Crystal	Space group	Case	Theory	⁶⁹Ga quadrupole coupling constant [MHz]	Electric field gradient asymmetry parameter	Local spin population from Voronoi analysis [electrons]	s-orbital spin population in the atom's PAW sphere [electrons]	Local p-channel spin population (PAW-sphere projection) [electrons]	d-projected spin magnetization within the atom's PAW sphere [electrons]
beta-Ga₂O₃	C2/m	Au_{Ga} defect, charge +1, spin 1/2, on the Ga site with 6 O at a mean 2.00 Å, about C1 symmetry, nucleus: Ga with 6 O at 1.91 to 2.15 Å, 3.13 Å from the atom with the most spin	HSE06	9.19	0.52	-0.001	-0.002	-0.001	0.001